DFT results

compound	system	method	remark	quadrupole coupling C_Q of ¹⁷O [MHz]
amorphous InGaZnO<sub>4</sub> generated with a cooling rate of 270 K/ps	O atom (bonded to 1 In, 1 Ga and 2 Zn at 1.84 to 2.20 Å), no defects, quench #2	LAK on r2SCAN geometries	such values missed their lab check; a learned potential made the glass	-2.92